First-principles data

Within r2SCANh, ordered AgTe₀.₅S₁.₅ (Cc) is found to have a calculated minimum direct energy gap of 2.27 eV, a crystal density of 5.12 g/cm³ and a formation energy ΔEcp relative to the most competing phases of -31 meV per atom.
Ag1 Li1 O4 V1 (Imma) was studied in r²SCAN, where its maximum local magnetic moment equals 0.46 Bohr magnetons, its μ0M equals 0.00 T and its energy by which FM order is favored over the best competing order equals -9.2 meV per magnetic atom.
Ge1 P1 (Fm-3m) was studied in r2SCAN+D4, where its crystal density equals 5.11 g/cm³, its formation energy ΔEcp relative to the most competing phases equals 149 meV per atom and its DOS at the Fermi level equals 0.26 per eV per atom. Experiment gives Ge1 P1 (tetragonal high-pressure phase (distorted NaCl), quenched, I4mm) a density of 4.9 g/cm³ (X-ray density).
Within GGA-PBE, W9P (Pmm2) is found to have a mean atomic volume of 15.8 Å^3/atom.
MgB2C2 (Pnnm) was studied in derived from r2SCAN and from AFQMC on cohesion (with the RPA's size correction), where its volumetric cohesive energy from auxiliary-field quantum Monte Carlo equals 0.644 eV/Å³.
OsSbS (P21/c) was studied in r²SCAN, where its crystal density equals 10.21 g/cm³, its formation energy ΔEcp relative to the most competing phases equals -56 meV per atom and its E_coh equals 4.87 eV atom⁻¹. As measured, OsSbS (P21/c) has a density of 10.35 g/cm³ (arsenopyrite type, 298 K, X-ray density).
MgCl2 (Pa-3) was studied in r2SCAN, harmonic, where its r2SCAN wavenumber of the lowest Γ-point optical phonon (negative when imaginary) equals 93 cm⁻¹, its highest zone-centre mode frequency from r²SCAN, neglecting LO–TO splitting equals 295 cm⁻¹, its softest cell-doubling zone-boundary phonon in r2SCAN (imaginary frequencies given as negative) equals 69 cm⁻¹, its wavenumber of the largest imaginary mode at the r²SCAN level (written as negative, 0 if absent) equals 0 cm⁻¹, its highest r2SCAN phonon frequency equals 357 cm⁻¹ and its average phonon frequency (r2SCAN) equals 188 cm⁻¹.
Within r²SCAN, MnAlSi (P4/mmm) (no spin) is found to have a crystal density of 5.12 g/cm³ and an E_coh of 4.05 eV atom⁻¹.
Sm2Lu2BiSb (I4mm) was studied in r²SCAN (remark: 4f moments left out; the magnetic order is undecided), where its maximum local magnetic moment equals 0.22 Bohr magnetons, its μ0M equals 0.07 T, its magnitude of the spin polarisation P at the Fermi energy equals 11 % and its energy by which FM order is favored over the best competing order equals 1 meV per magnetic atom.
Br2 Cl1 Rh1 (Fddd) was studied in r2SCAN+rVV10, where its crystal density equals 5.04 g/cm³, its formation energy ΔEcp relative to the most competing phases equals 0 meV per atom and its E_coh equals 3.21 eV atom⁻¹.
Within r2SCAN+U, Cl6 Fe1 Mn2 (P-42₁m) is found to have a mean atomic volume of 22.5 Å^3/atom.
Within r²SCAN, Ce1 Co1 Li1 (Pnma) is found to have a mean atomic volume of 18.2 Å^3/atom.